According to HSE, PtCs₅O₂Se (P4/mmm, tetragonal) has a theoretical E_g (direct) of 1.57 eV.

At the r2SCAN shifted to the HSE06 gap level, NpScZnO₆ (P-31c, trigonal) shows a theoretical excess of the optical onset over the energy gap of 0.07 eV, a direct optical absorption onset E_onset at 10 μm⁻¹ of 3.68 eV, a direct optical absorption coefficient α at λ = 589 nm of 0.00 per μm and an ideal solar cell efficiency for a 0.5 μm thick absorber with direct absorption only of 7.1 %.

At the r²SCAN level, GaScY (P-62m, hexagonal) shows a heat of formation of -0.57 eV per atom.

According to r²SCAN, Pd₉CrTi₂ (P4/mmm, tetragonal) has a heat of formation of -0.50 eV per atom.

According to HSE, FeNiMg₆O₈ (Pmmm, orthorhombic) has a magnitude of the largest Fe magnetic moment within atomic spheres of 3.41 μB and a magnitude of the largest Ni magnetic moment within atomic spheres of 1.66 μB.

At the r2SCAN+rVV10 level, C8H13NO2 (P21) shows a G-modulus of 5.6 GPa, a modulus of elasticity of 14.3 GPa, a negative ratio of transverse to axial strain of 0.29, a density of 1.30 g/cm3, a modulus of hydrostatic compression of 10.8 GPa and an A^U of 2.3.

At the r²SCAN level, CoTa₄C₂ (Cmcm, orthorhombic) shows a slope of ln(magnetic moment) vs. ln(volume) of 3.64 and a modulus of hydrostatic compression of 268 GPa.

According to r2SCAN+U, AuNiO₂ (R-3m, rhombohedral) has a λ_dip (reflectance) of 620 nm and a reflectivity at the bottom of the spectral dip of 11 %.

According to r²SCAN, La2Au3Ga4Ge (P-4m2) has an ε_1 at 633 nm of -2.6 and an ε″(633 nm) of 20.

At the r²SCAN level, Zn₅AgCu₂Mg₂ (P4/mbm, tetragonal) shows an ε_1 at 633 nm of -28 and an ε″(633 nm) of 18.

At the r²SCAN level, Al₅Fe₆ (C2/m, monoclinic) shows a heat of formation of -0.20 eV per atom.

At the r2SCAN+rVV10 shifted to the HSE06 gap level, ScCaCsBr₆ (P312, trigonal) shows an ordinary refractive index at 589 nm of 1.75 and a real part of the refractive index for E ∥ c at 589 nm of 1.74.